Q: What does r2SCAN+U give for Sr<sub>3</sub>Co<sub>2</sub>TaO<sub>9</sub> [C2]?
A: The energy above hull is 34 meV/atom, the density is 6.45 g/cm³ and the formation energy with spin-orbit coupling is -2.527 eV/atom.

Task: estimate the r2SCAN+rVV10 result for Ba<sub>6</sub>N<sub>3</sub>H<sub>2</sub>I [P-3m1].
Answer: energy above hull 19 meV/atom, cohesive energy 3.73 eV/atom, density 5.28 g/cm³ and formation energy with spin-orbit coupling -0.907 eV/atom